First-principles data

| compound | system | theory | remark | C_Q (e²qQ/h) of ¹⁷O [MHz] |
|---|---|---|---|---|
| non-crystalline InGaZnO₄ formed by cooling at 270 kelvin per picosecond | O atom (bonded to 2 Ga and 1 Zn at 1.83 to 2.02 Å), non-defective cell, melt-quench realization 7 | HSE06 on r²SCAN geometries | such values missed their lab check; a learned potential made the glass | 4.83 |